compound & symmetry & case & theory & result \\
\hline
RhAl$_{3}$ & P4$_{2}$/mnm & neutral vacant Rh site, simulation box of 32 atoms & LDA & density of states N(E) averaged over approximately E$_{F}$ ± 0.4 eV 0.244 states/eV per atom \\
B2 ruthenium monosilicide & - & Zn-for-Ru substitution, 1 out of 16 & PET-OMAD-S (machine-learned potential) & ΔE$_{sub}$ 2.81 eV \\
(010) MnFeS$_{3}$ surface & P2$_{1}$/m & 8.1 Å thin film & r2SCAN & magnetic moment per atom 1.32 μB/atom \\
LaY$_{5}$Sb$_{4}$As$_{2}$ & P1 & - & r2SCAN & density of states N(E) averaged over approximately E$_{F}$ ± 0.4 eV 0.119 states/eV per atom; formation energy referenced to the C2/m phases of LaY$_{5}$Sb$_{6}$ and LaY$_{5}$As$_{6}$ 26.92 meV/atom \\